Calculations on a substitutional rhodium impurity at the lead site (Rh<sub>Pb</sub>) in tetragonal PbTiO<sub>3</sub> (P4mm) (1/8 substitution) with MVS yield a computed widest gap near the Fermi level of 1.449 eV and a computed gap between filled and empty levels of 0.000 eV. Calculations on a substitutional tin impurity at the lutetium site (Sn<sub>Lu</sub>) in β-Lu<sub>2</sub>Si<sub>2</sub>O<sub>7</sub> (1/6 substitution) with DFT-HSE06 yield a substitution energy of 7.38 eV. With N12, we obtain for a substitutional iron impurity at the rhodium site (Fe<sub>Rh</sub>) in BaRh<sub>2</sub>P<sub>2</sub> (I4/mmm) (1/10 substitution) a density of states within about 0.4 eV of the Fermi level of 0.647 states/eV per atom. Calculations on the (010) surface of Rb2PdO2 (Immm) (6.1 Å film) with DFT-PBEsol yield an electron affinity of 0.84 eV.